Simulation summary

When hexagonal Fe4HfB (P6/mmm) is calculated with r2SCAN + spin-orbit coupling, the orbital magnetic moment of boron with spins along c is 0.000 Bohr magnetons and the μ_orb of B (spins ∥ a) is -0.002 Bohr magnetons.

When hexagonal TiZr5 (P-62m) is calculated with r2SCAN meta-GGA, the number of electrons outside the atoms per formula unit is 0.02.

We ran r2SCAN meta-GGA on a neutral Ca vacancy in Sr6CaZr(BO3)6 (R-3) (Ca-rich) (remark: ends as Sr on Ca's site beside a vacancy of Sr) and found that its formation energy is 10.3 eV.

We ran r2SCAN+rVV10 and r2SCAN on SiH (P-3m1) and found that its polaron effective mass mp* (holes) is 0.52 m0.

When trigonal Pt2PdSrGe2 (P-3m1) is calculated with r2SCAN meta-GGA, the visible transmittance T_vis at a film thickness of 10 nm is 36 %.

When the Y3Al5O12(110)/TiPtSn(110) interface is calculated with r2SCAN+rVV10, the interfacial dipole energy is -1.15 eV.

When orthorhombic AlIrY (Pbcm) is calculated with r2SCAN meta-GGA, the electric field gradient (EFG) Vzz at iridium nuclei is 19.5 ×10²¹ V/m², the η of the EFG at Ir is 0.54, the abs(CQ) for Ir is 385 MHz and the max. NQR freq. (Ir) is 201 MHz.

When Na(i) in tetragonal barium metatitanate (P4mm) (in the growth limit that most favours this defect) is calculated with r2SCAN with HSE06 band edges (remark: By its imaginary polar vibration the perfect crystal would distort at 0 K, and these numbers are for the undistorted form), the energy of defect formation with the Fermi level at the gap centre is 1.43 eV.

We ran r2SCAN meta-GGA on tetragonal PtRu2Nb (P4/mmm) and found that its abs(CQ) for Ru is 16.7 MHz, its max. NQR freq. (Ru) is 4.63 MHz, its electric field gradient (EFG) Vzz at platinum nuclei is -2.59 ×10²¹ V/m² and its η of the EFG at Pt is 0.00.

When monoclinic PtPd3Ni2 (C2/m) is calculated with r2SCAN + spin-orbit coupling, the orbital moment μL of Pt for spins parallel to [−0.30 0 1] is 0.113 Bohr magnetons and the Pt orbital moment for magnetization along the b axis is 0.111 Bohr magnetons.

We ran r2SCAN+rVV10 with HSE06 band edges on R-3m CuInO2(01-12) on I4/mcm TlInSe2(110) and found that its ΔEc (film relative to the substrate) is 0.42 eV.

We ran HSE06 with a spin-orbit shift on monolayer Bi2Te2Se stacked on monolayer In2Se3-oct and found that its calculated energy gap of the bottom layer is 1.504 eV and its calculated energy gap of the top layer is 0.506 eV.

We ran r2SCAN + spin-orbit coupling on NaBiVCl6 (P-31c) and found that its MCA constant is -0.26 MJ/m³ and its magnetocrystalline energy is -0.37 meV per magnetic atom.

We ran r2SCAN + spin-orbit coupling on monoclinic V2P3O10 (P2_1/m) and found that its MCA constant is 0.060 MJ/m³ and its magnetocrystalline energy is 0.033 meV per magnetic atom.

When PbS(100) on top of InN(11-20) is calculated with r2SCAN+rVV10 with HSE06 band edges (remark: this method missed its lab check), the ΔEc (film relative to the substrate) is 0.99 eV.

When hexagonal CrH (P63/mmc) is calculated with SCAN, the polycrystalline Poisson's ratio ν is 0.114.